Simulation summary

Crystal	Symmetry	Case	Functional	Remark	Result
La5AgPb3	P63/mcm	Ca substituting for La (14-fold site), 1 in 20	MACE-MPA-0 (machine-learned potential)	-	substitutional energy 0.00 eV
TiMo2SiC4	No. 156	point defect V_Ti^{0}, 32-atom supercell, referenced to the pure elements	r²SCAN	-	defect formation enthalpy ΔHf 5.70 eV
TiMo3Te8	No. 25	point defect V_Te^{0} (site 2 of 4), 24-atom supercell, referenced to the pure elements	LDA	doubtful: it includes the strain energy of another functional's geometry	defect formation enthalpy ΔHf 3.52 eV
Ba2Sr2ZnHgBi4	No. 8	-	r²SCAN	-	heat of formation -0.89 eV atom⁻¹
SbS2	No. 12	2D slab, 2 layers thick	r2SCAN+D3(BJ)	-	valence band maximum below the vacuum level 4.97 eV
Sn2AgAu3In2Bi2	P3m1	-	GGA-PBEsol	-	heat of formation 0.01 eV atom⁻¹
BaPdIn	No. 12	-	TM	-	density of states within about 0.2 eV of the Fermi energy 0.677 states/eV per atom
Zn2C2P3N	No. 9	-	PET-OMAD-S (machine-learned potential)	-	polycrystalline transverse sound velocity 2.217 km s⁻¹; ΘD (elastic) 272.0 K
Co3Ga	-	(100) film, about 7 Å thick, with Sn for the outermost Ga	HSE06	-	calculated energy gap 0.00 eV
V11Fe	No. 71	(001) surface plane, slab thickness = 18.6 Å	r2SCAN+rVV10	-	calculated energy gap 0.00 eV
Hf3Zr4TiN8	No. 8	point defect Hf_Zr^{0} (site 1 of 4), 48-atom supercell, referenced to the pure elements	PET-OMAD-S (machine-learned potential)	-	defect formation enthalpy ΔHf 0.05 eV
Si7C3Ge4	No. 1	point defect Bi_Si (site 6 of 7), substitution level 1/14	HISS	-	density of states within about 0.4 eV of the Fermi energy 0.071 states/eV per atom